Simulation summary

r2SCAN predicts that Cd₂Ge₂AsP₃ [C2] has a magnetization M of 0.00 μ_B/atom. r2SCAN gives ThPt2 [I4/mmm] a magnetization M of 0.00 μ_B/atom. r2SCAN predicts that InSc(101) surface [P4/mmm] has a work function of 3.97 eV. r2SCAN+DMFT at 600 K, paramagnetic predicts that RuCuO₄ [Cmmm] (double counting: following, bands: r2scan, kelvin: 600) has a band gap of the paramagnetic state from DMFT of 0.0 eV, a DMFT mass renormalization of 1.33, a γ per formula unit (DMFT) of 6.1 mJ/(mol K²), a largest dynamically screened local magnetic moment along a single axis in the paramagnetic phase (DMFT) of 0.17 Bohr magnetons and a maximum instantaneous local moment along a single axis (DMFT) of 1.62 Bohr magnetons. diffusion Monte Carlo on cohesion (with LDA's fixed nodes, against r2SCAN) predicts that tetragonal SiS₂ [I4̄2d] has a change in cohesive energy on going from DFT to diffusion QMC of 0.05 eV/atom. HSE06 gives LiSi3P3 [Pmc21] a calculated energy gap of 1.58 eV. HSE06 predicts that MoY₂O₆ [P4₂/mnm] has a calculated minimum direct band gap of 3.27 eV. PBEsol predicts that BaN₂(203̄) surface [C2/c] has a work function of 2.14 eV.